Computed values

Ag-In-Sn compound Ag10InSn (C2/m), (001) plane strained biaxially by -1.5% / TM / average DOS within approximately ±0.4 eV of the Fermi level 0.295 states/eV per atom
WV3S8 (P-6m2), on the lattice of WMo3S8 / DFT-LDA / average DOS within approximately ±0.4 eV of the Fermi level 0.597 states/eV per atom / spin polarisation in the vicinity of the Fermi level -1.38 % / largest atomic spin magnetic moment 0.290 μB